Calculated properties

At the r²SCAN+rVV10 level, a slab model of the monoclinic HfO2 (111) surface (P21/c, free-standing, 6 cation layers) (bare, defects per 49 Å²: 2 Al on Hf and 1 V_O, dopant position: cation layer 2 (surface = 1)) (remark: this method missed its lab check) shows an energy of segregation from the centre of the film (negative if exothermic) of -0.484 eV per Al.
According to r²SCAN on r²SCAN+rVV10 geometries, an isolated slab with 6 metal-atom layers built from bulk P42/nmc ZrO2 in the (101) orientation (indexed on a 3.6 × 3.6 × 5.2 Å cell, with 2 H2O taken up on each face, doped with 1 Al for Zr and 1 interstitial H per 45 Å² cell, dopants in the second cation layer) (remark: the same calculation in r2SCAN+rVV10 missed its lab check; the doped film is only metastable with the dopants in the middle) has an energy of segregation from the centre of the film (negative if exothermic) of -0.552 eV per Al.